Crystal & Space group & Case & Method & E_vac − E_VBM [eV] \\
\hline
wurtzite-derived magnesium germanium nitride & - & (100) slab, t_film = 8.2 Å & WC & 4.6 \\
monoclinic InGa2Al3Sb6 & #5 & (100) slab, t_film = 13.3 Å & GGA-PBE & 4.7 \\
orthorhombic AgCuS (silver copper sulfide) & #63 & (100) slab, t_film = 3.9 Å & vdW-DF-C09 & 5.4 \\
monoclinic zirconia & #14 & (010) slab, t_film = 5.2 Å & LDA & 4.0 \\